PET-OMat-S (machine-learned potential) predicts that Fe_Pt (next to 3 S and 3 Se) in a sheet of Pt3 S4 Se4 V1 (1 in 9) has a substitution energy E_sub of 0.27 eV. AM05 predicts that Sb_As^0 (site 1 of 2) in As2 Ga6 P1 Sb3 (space group P3m1) (36-atom cell, from the pure elements) (remark: doubtful: it includes the strain energy of another functional's geometry) has a formation energy of 0.41 eV.